First-principles data

At the GGA-PBEsol level, the (11-20) surface of Ba4N2HBr in R-3m, rhombohedral (10.0 Å film) shows an ionization potential of 2.30 eV.

At the HSE level, the (010) surface of AgInSTe in Cc, monoclinic (13.0 Å film) shows an ionization potential of 6.03 eV.

According to HSE, the (010) surface of Sc2Te3 in P21/m (10.1 Å film) has an ionization potential of 5.68 eV.

According to HSE, the (11-20) surface of BaGaGeH in P3m1, trigonal (4.3 Å film) has an ionization potential of 3.76 eV.

At the r²SCAN level, a film, in (001) orientation, of LaBiO4 (about 10 Å thick (on the ordered crystal's own axes)) shows an ionization potential of 5.96 eV.

At the r²SCAN level, the (10-10) surface of Pb2CdSe2Te in P-3m1, trigonal (11.1 Å film) shows an ionization potential of 5.11 eV.

According to GGA-PBEsol, the (100) surface of SrGeV2O8 in C2/m, monoclinic (8.4 Å film) has an ionization potential of 6.49 eV.

At the HISS level, the (010) surface of CuMnBiSe3 in P2_1/m, monoclinic (7.8 Å film) (remark: not the ground state) shows an ionization potential of 6.00 eV.

At the HISS+SOC level, an atomically thin sheet of SnPtS3Se in Cm, monoclinic (3 layers) (remark: doubtful) shows an ionization potential of 7.15 eV.

According to r²SCAN, the (010) surface of Sc2TiO5 in Cmcm, orthorhombic (10.2 Å film) has an ionization potential of 7.12 eV.

At the r2SCAN+D3(BJ) level, the (010) surface of Bi3AsS3 in P21/m (4.1 Å film) shows an ionization potential of 5.35 eV.

At the mTASK level, the (001) surface of Li2O in P4_2/mnm, tetragonal (4.6 Å film) shows an ionization potential of 4.51 eV.

According to LDA, an atomically thin sheet of ZrMoSe4 in Cm, monoclinic (1 layer) has an ionization potential of 5.96 eV.

According to r2SCAN+rVV10, an atomically thin sheet of LaHBr2 in P6_3/mmc, hexagonal (2 layers) has an ionization potential of 7.45 eV.

According to r2SCAN+D3(BJ), an atomically thin sheet of BaSbSe2F in P2_1/c, monoclinic (2 layers) has an ionization potential of 5.76 eV.

At the rev-vdW-DF2 level, an atomically thin sheet of SnPS3 in R-3, rhombohedral (3 layers) shows an ionization potential of 5.86 eV.

According to PBEsol+D3, the (001) surface of Al2GeO5 in Cmcm, orthorhombic (14.2 Å film) has an ionization potential of 8.01 eV.

At the r2SCAN+SOC level, the (001) surface of CsC2N5 in C2/c, monoclinic (9.0 Å film) shows an ionization potential of 6.83 eV.

According to HSE, the (100) surface of BaSnNb2O8 in C2/m, monoclinic (9.0 Å film) has an ionization potential of 6.95 eV.

At the r²SCAN level, the (100) surface of In3Ga2As5 in C2, monoclinic (14.0 Å film) shows an ionization potential of 4.68 eV.

At the TASK level, an atomically thin sheet of CaHI in P4/nmm, tetragonal (3 layers) shows an ionization potential of 6.77 eV.

According to HISS, the (010) surface of Li2TlCl3 in Immm, orthorhombic (10.2 Å film) has an ionization potential of 7.74 eV.

At the rVV10 level, an atomically thin sheet of ZrICl in C2/m, monoclinic (1 layer) shows an ionization potential of 4.34 eV.

According to HSE, the (001) surface of K2TeSe3 in P2_1/c, monoclinic (6.3 Å film) has an ionization potential of 5.74 eV.